DFT results

With HSE06 hybrid DFT, we obtain for IrSr₂ [No. 225] an electronic DOS in a window of about ±0.2 eV centered on the Fermi energy of 0.806 states/eV per atom and a ⟨vF⟩ of 4.049 10⁵ m/s.

With DFT (PBEsol), we obtain for a RuMg₃(100) slab [No. 139] (10.2 Å film) (remark: doubtful: the cell's symmetry or starting geometry may have kept it from a lower structure) an electronic DOS in a window of about ±0.2 eV centered on the Fermi energy of 0.750 states/eV per atom.

With DFT-LDA, we obtain for a (001) film of AgCl (about 8 Å thick, with Rb for the outermost Ag) an electronic DOS in a window of about ±0.2 eV centered on the Fermi energy of 0.109 states/eV per atom.

With r2SCAN meta-GGA, we obtain for a HfSc₂B₆(101̄0) slab [No. 191] (14.1 Å film) an electronic DOS in a window of about ±0.2 eV centered on the Fermi energy of 0.272 states/eV per atom.

With PBEsol+U+SOC, we obtain for a thin (101̄0)-oriented layer of Cd₂Pr (about 9 Å thick) an electronic DOS in a window of about ±0.2 eV centered on the Fermi energy of 1.129 states/eV per atom, a maximum local spin moment of 2.050 Bohr magnetons and a maximum magnitude of the site-projected orbital moment of 0.964 Bohr magnetons.

With r2SCAN meta-GGA, we obtain for a Ga₂ZnCuLa(100) slab [No. 119] (6.4 Å film) (remark: doubtful) an electronic DOS in a window of about ±0.2 eV centered on the Fermi energy of 0.617 states/eV per atom.

With DFT (PBEsol), we obtain for the (100) surface of Pt5Sn [C2/m] (4.2 Å film) an electronic DOS in a window of about ±0.2 eV centered on the Fermi energy of 1.479 states/eV per atom.

With r2SCAN meta-GGA, we obtain for a thin (110)-oriented layer of Pd₂NbZr₃ (about 10 Å thick ({110} on the underlying cubic axes), with Pt for the outermost Pd) an electronic DOS in a window of about ±0.2 eV centered on the Fermi energy of 1.050 states/eV per atom.

With r2SCAN meta-GGA, we obtain for an Al₄Ni₂Co₃Ru₃(100) slab [No. 10] (18.2 Å film) an electronic DOS in a window of about ±0.2 eV centered on the Fermi energy of 0.768 states/eV per atom, a spin polarisation of the electronic states near the Fermi level of -14.15 % and a maximum local spin moment of 1.631 Bohr magnetons.

Calculations on an Ir₂LaB₂C(100) slab [No. 139] (3.8 Å film) with v2-sregTM (remark: doubtful) yield an electronic DOS in a window of about ±0.2 eV centered on the Fermi energy of 0.641 states/eV per atom.

Calculations on Ag₅MgSr [No. 119] with r2SCAN meta-GGA yield an electronic DOS in a window of about ±0.2 eV centered on the Fermi energy of 0.368 states/eV per atom.

Calculations on a thin (001)-oriented layer of CuBaSe₂ (about 9 Å thick (on the ordered crystal's own axes)) with DFT-LDA yield an electronic DOS in a window of about ±0.2 eV centered on the Fermi energy of 0.406 states/eV per atom.

With HSE06 hybrid DFT, we obtain for In₂NbHf₅ [No. 139] an electronic DOS in a window of about ±0.2 eV centered on the Fermi energy of 0.491 states/eV per atom.

Calculations on the (110) surface of TaMn2Si [Fm-3m] (6.2 Å film) with DFT (PBEsol) yield an electronic DOS in a window of about ±0.2 eV centered on the Fermi energy of 0.800 states/eV per atom, a spin polarisation of the electronic states near the Fermi level of -29.86 % and a maximum local spin moment of 1.831 Bohr magnetons.

With r2SCAN meta-GGA, we obtain for the (100) surface of BaAg2GaSn [P4/nmm] (7.1 Å film) (remark: doubtful) an electronic DOS in a window of about ±0.2 eV centered on the Fermi energy of 0.457 states/eV per atom.

With DFT (PBEsol), we obtain for a LaCa₄Se₅(001) slab [No. 139] (14.8 Å film) an electronic DOS in a window of about ±0.2 eV centered on the Fermi energy of 0.163 states/eV per atom.

With r2SCAN+SOC, we obtain for the (100) surface of LaPdZnGa2 [I-4m2] (4.3 Å film) an electronic DOS in a window of about ±0.2 eV centered on the Fermi energy of 0.746 states/eV per atom.

Calculations on a Cu₂Nb(112̄0) slab [No. 191] (10.6 Å film) with HSE12s+SOC yield an electronic DOS in a window of about ±0.2 eV centered on the Fermi energy of 0.607 states/eV per atom.

With HSE06 hybrid DFT, we obtain for a Ga₉Ag₂Mg₃(100) slab [No. 12] (12.0 Å film) (remark: doubtful) an electronic DOS in a window of about ±0.2 eV centered on the Fermi energy of 0.289 states/eV per atom.

With DFT (PBEsol), we obtain for a NiSrGeN(100) slab [No. 129] (7.5 Å film) an electronic DOS in a window of about ±0.2 eV centered on the Fermi energy of 0.240 states/eV per atom.

With HSE06 hybrid DFT, we obtain for a ThCr2Si2-type Rh₂SrAs₂(101) slab (15.2 Å film) an electronic DOS in a window of about ±0.2 eV centered on the Fermi energy of 0.246 states/eV per atom.

With DFT (PBEsol), we obtain for GaZr₃N [No. 63] an electronic DOS in a window of about ±0.2 eV centered on the Fermi energy of 0.611 states/eV per atom, a shear modulus (VRH average) of 92.77 GPa, a VRH Young's modulus of 231.4 GPa, a Voigt-Reuss-Hill Poisson ratio ν_VRH of 0.247, a polycrystalline P-wave velocity of 6.240 km/s and a transverse acoustic velocity vT in polycrystalline form of 3.615 km/s.

Calculations on a CoMoNbTi(010) slab [No. 44] (4.3 Å film) with DFT (PBEsol) yield an electronic DOS in a window of about ±0.2 eV centered on the Fermi energy of 1.449 states/eV per atom.

With r2SCAN+rVV10, we obtain for a SnCoTi(010) slab [No. 62] (8.1 Å film) an electronic DOS in a window of about ±0.2 eV centered on the Fermi energy of 0.952 states/eV per atom.

With HSE06 hybrid DFT, we obtain for an InCuY₄(001) slab [No. 11] (8.4 Å film) an electronic DOS in a window of about ±0.2 eV centered on the Fermi energy of 0.539 states/eV per atom.

With optB88-vdW, we obtain for a thin (110)-oriented layer of GaFeV (about 10 Å thick) an electronic DOS in a window of about ±0.2 eV centered on the Fermi energy of 0.920 states/eV per atom.

Calculations on a Nb₅S₂(110) slab [No. 139] (7.1 Å film) with HSE06 hybrid DFT yield an electronic DOS in a window of about ±0.2 eV centered on the Fermi energy of 0.653 states/eV per atom.

With r2SCAN+SOC, we obtain for SrScHfPt2 [I-4m2] an electronic DOS in a window of about ±0.2 eV centered on the Fermi energy of 0.809 states/eV per atom.

Calculations on the (11-20) surface of BaMgAu2 [R-3m] (14.1 Å film) with r2SCAN meta-GGA yield an electronic DOS in a window of about ±0.2 eV centered on the Fermi energy of 0.513 states/eV per atom.

With r2SCAN meta-GGA, we obtain for a thin (100)-oriented layer of Co₂ZrP₂ (about 7 Å thick (on the ordered crystal's own axes), with Ni for the outermost Co) an electronic DOS in a window of about ±0.2 eV centered on the Fermi energy of 0.531 states/eV per atom.

Calculations on LaSc5Al4 [P4/mmm] with HSE06 hybrid DFT yield an electronic DOS in a window of about ±0.2 eV centered on the Fermi energy of 0.412 states/eV per atom.

With HSE06 hybrid DFT, we obtain for a Nb₂AlTiC₄(010) slab [No. 12] (4.6 Å film) an electronic DOS in a window of about ±0.2 eV centered on the Fermi energy of 0.322 states/eV per atom.